GGA-PBEsol predicts that RbCsBr₂ in #166 has a volume of 43.3 Å³/atom. WC predicts that InGa₃VSb₅ in #160 (remark: doubtful: it includes the strain energy of another functional's geometry) has a formation energy per atom of 0.08 eV atom⁻¹.